At the r2SCAN meta-GGA level, ScZr3N4 in Pm-3m, cubic (face: (5 1 1)) shows an average surface energy γ_avg of the Wulff particle of 1.54 J m⁻², a fraction of the Wulff shape covered by the predominant {hkl} family of 100 %, a flatness of the equilibrium crystal habit of 1, a Wulff shape elongation of 1, an ECS sphericity of 0.81 and an E_f of a 5 nm nanoparticle of -1.854 eV per atom. At the r²SCAN+rVV10 level, CsSeS in P-1, triclinic shows an average surface energy γ_avg of the Wulff particle of 0.21 J m⁻², a fraction of the Wulff shape covered by the predominant {hkl} family of 26 %, a flatness of the equilibrium crystal habit of 1.05, a Wulff shape elongation of 1.22, an ECS sphericity of 0.91 and an E_f of a 5 nm nanoparticle of -0.772 eV per atom. At the r2SCAN meta-GGA level, AgBO2 in P21/c, monoclinic shows an average surface energy γ_avg of the Wulff particle of 0.50 J m⁻², a fraction of the Wulff shape covered by the predominant {hkl} family of 29 %, a flatness of the equilibrium crystal habit of 2.14, a Wulff shape elongation of 1.09, an ECS sphericity of 0.80 and an E_f of a 5 nm nanoparticle of -1.561 eV per atom. At the r2SCAN meta-GGA level, Ti5S8 in C2/m shows an average surface energy γ_avg of the Wulff particle of 0.46 J m⁻², a fraction of the Wulff shape covered by the predominant {hkl} family of 70 %, a flatness of the equilibrium crystal habit of 1.11, a Wulff shape elongation of 1.29, an ECS sphericity of 0.83 and an E_f of a 5 nm nanoparticle of -1.531 eV per atom. At the r²SCAN+rVV10 level, Sn4As2Se in R-3m shows an average surface energy γ_avg of the Wulff particle of 0.46 J m⁻², a flatness of the equilibrium crystal habit of 1.06, a Wulff shape elongation of 1, an ECS sphericity of 0.93 and an E_f of a 5 nm nanoparticle of -0.070 eV per atom. At the r2SCAN meta-GGA level, Pt6SnBi in P4mm shows an average surface energy γ_avg of the Wulff particle of 0.44 J m⁻², a fraction of the Wulff shape covered by the predominant {hkl} family of 77 %, a flatness of the equilibrium crystal habit of 6.39, a Wulff shape elongation of 1, an ECS sphericity of 0.55 and an E_f of a 5 nm nanoparticle of -0.098 eV per atom. According to r²SCAN+rVV10, PbLu4Se3 in Pm-3m, cubic has an average surface energy γ_avg of the Wulff particle of 0.75 J m⁻², a fraction of the Wulff shape covered by the predominant {hkl} family of 86 %, a flatness of the equilibrium crystal habit of 1, a Wulff shape elongation of 1, an ECS sphericity of 0.85 and an E_f of a 5 nm nanoparticle of -1.356 eV per atom. At the r²SCAN+rVV10 level, Ta11Se2S3 in C2/m shows an average surface energy γ_avg of the Wulff particle of 0.83 J m⁻², a fraction of the Wulff shape covered by the predominant {hkl} family of 69 %, a flatness of the equilibrium crystal habit of 5.14, a Wulff shape elongation of 1.03, an ECS sphericity of 0.61 and an E_f of a 5 nm nanoparticle of -0.367 eV per atom. At the r2SCAN meta-GGA level, Li2V2Mo3S10 in Cmcm, orthorhombic shows an average surface energy γ_avg of the Wulff particle of 0.57 J m⁻², a fraction of the Wulff shape covered by the predominant {hkl} family of 61 %, a flatness of the equilibrium crystal habit of 3.61, a Wulff shape elongation of 1.08, an ECS sphericity of 0.71 and an E_f of a 5 nm nanoparticle of -1.043 eV per atom. According to r2SCAN meta-GGA, Bi2Si3O9 in P63/m, hexagonal (remark: with most of the surface rearranged) has an average surface energy γ_avg of the Wulff particle of 0.65 J m⁻², a fraction of the Wulff shape covered by the predominant {hkl} family of 72 %, a flatness of the equilibrium crystal habit of 1.58, a Wulff shape elongation of 1, an ECS sphericity of 0.89 and an E_f of a 5 nm nanoparticle of -2.371 eV per atom. According to r2SCAN meta-GGA, Pd16Se3 in C222 has an average surface energy γ_avg of the Wulff particle of 0.75 J m⁻², a fraction of the Wulff shape covered by the predominant {hkl} family of 51 %, a flatness of the equilibrium crystal habit of 2.59, a Wulff shape elongation of 1.02, an ECS sphericity of 0.80 and an E_f of a 5 nm nanoparticle of 0.031 eV per atom. At the r²SCAN+rVV10 level, Ba3In2Sn2Br2 in P63/mmc, hexagonal shows an average surface energy γ_avg of the Wulff particle of 0.34 J m⁻², a fraction of the Wulff shape covered by the predominant {hkl} family of 59 %, a flatness of the equilibrium crystal habit of 3.26, a Wulff shape elongation of 1, an ECS sphericity of 0.74 and an E_f of a 5 nm nanoparticle of -1.168 eV per atom.